tetragonal RhTa4 [I4/m] by RPA@r2SCAN => E_f -0.23 eV atom⁻¹